MoSi2 (I4/mmm), Nb on Mo's site, rich limits set by the pure elements or spontaneous vacancies, ignoring other compounds | r²SCAN (remark: not checked against measurements; may not be converged with the cell's size) | solution energy (Mo-rich, Nb from bulk Nb) 0.17 eV | solution energy (Si-rich, Nb from bulk Nb) -1.24 eV
Ti (P6$_3$/mmc, #194), Sb$_\text{Ti}$ center | optB86b-vdW on r²SCAN geometries (remark: not checked against measurements) | solution energy (against bulk Sb) -1.19 eV
NbSi$_2$ (P6$_2$22, #180), Sn$_\text{Si}$ center, element-rich limits at μ$_i$ = μ$_i$(pure element) or where a vacancy formation energy reaches zero, other compounds neglected | optB86b-vdW on r²SCAN geometries (remark: not checked against measurements) | solution energy (Nb-rich, Sn from bulk Sn) 0.65 eV | solution energy (Si-rich, Sn from bulk Sn) 1.45 eV
HfN (Fm$\bar{3}$m, #225), Sn$_\text{Hf}$ center | RPBE on r²SCAN geometries (remark: not checked against measurements) | solution energy (against bulk Sn and bulk Hf) 6.10 eV
IrO$_2$ (P4$_2$/mnm, #136), vanadium substituting for iridium | r²SCAN (remark: not checked against measurements) | solution energy (against bulk V and bulk Ir) -5.02 eV
extra Ge atom in amorphous hydrogenated SiC (SiC:H) containing 42% H, q = 0, average of the lowest-energy sites of the cells | r²SCAN (remark: not checked against measurements; the glass is a bond-switching model) | solution energy (against bulk Ge) 1.04 eV | solution energy (against a free Ge atom) -2.84 eV
RhSi (Pnma), Re on Si's site, rich limits set by the pure elements or spontaneous vacancies, ignoring other compounds | optB86b-vdW on r²SCAN geometries (remark: not checked against measurements) | solution energy (Rh-rich, Re from bulk Re) 2.51 eV | solution energy (Si-rich, Re from bulk Re) 4.07 eV
Ta$_5$N$_6$ (P6$_3$/mcm, #193), O$_\text{i}$ center, ground-state site, O source gas: O$_2$ | RPBE on rescaled r²SCAN geometries (remark: not checked against measurements; the real crystal is probably full of vacancies, unlike this ideal one) | solution energy (without zero-point energy) 1.15 eV | solution energy (with zero-point energy from r2SCAN) 1.21 eV
interstitial Pb in a-SiN:H with 20 at.% H, charge +4, Fermi level at the gap centre, ⟨lowest-energy site⟩ averaged over the simulation cells | r²SCAN (remark: not checked against measurements; the glass is a bond-switching model; the guest binds to a flaw of the glass in some cells) | solution energy (against bulk Pb) 7.44 eV | solution energy (against a free Pb atom) 4.62 eV
TaB2 (P6/mmm), Ti on Ta's site | RPBE on r²SCAN geometries (remark: not checked against measurements) | solution energy (against bulk Ti and bulk Ta) -1.55 eV
single interstitial Rh atom in a-La$_2$Si$_2$O$_7$, charge +3, Fermi level at the gap centre, ⟨lowest-energy site⟩ averaged over the simulation cells | HSE06 on r²SCAN geometries (remark: not checked against measurements; a learned potential made the glass) | solution energy (against a free Rh atom) -1.31 eV
Ta (P4$_2$/mnm, #136), S–vacancy complex, S in V_Ta at the preferred Ta site, CN = 8 Ta, vacancy cost included, S from S$_2$(g) | r²SCAN+rVV10 on rescaled r²SCAN geometries (remark: not checked against measurements) | solution energy (without zero-point energy) -1.40 eV | solution energy (with zero-point energy from r2SCAN) -1.38 eV